First-principles data

SiMe2Cl2 adsorbed on bare Ir(111), coverage 0.98 per nm², intact
functional: r2SCAN+rVV10
remark: at best metastable, as a reacted form is lower in r2SCAN+rVV10
shortest bond from adsorbate Cl to surface Ir: 2.62 Å
largest change in silicon-chlorine bond length on adsorption: 0.065 Å

SiCl4/IrO2(110), clean surface, coverage 0.83 per nm², intact
functional: r2SCAN+rVV10
remark: the thin slab distorts; at best metastable, as a reacted form is lower in r2SCAN+rVV10
shortest bond from adsorbate Cl to surface Ir: 2.44 Å
largest change in silicon-chlorine bond length on adsorption: 0.052 Å